Computed values

Formula, Case, Functional, Remark, "ΔE_seg (bulk Ir substitutional reference, negative = exothermic segregation) [eV]"
Cu-doped Σ7 (321)[-111] symmetric tilt grain boundary in fcc Ir, "solute on the most highly compressed Ir site, 0.83 nm² of boundary per solute atom", r²SCAN, this method missed its lab check, 0.04